Simulation summary

Cs7Sn4I3 [P-43m, cubic] by r2SCAN+rVV10 (remark: the crystal is unstable) → ΔE_rxn for decomposition yielding solid iodine 2.90 eV per I atom
Mg2ThI6 [P3m1] by r2SCAN+rVV10 → ΔE_rxn for decomposition yielding solid iodine 1.82 eV per I atom, first-step mass loss due to I release 48.7 %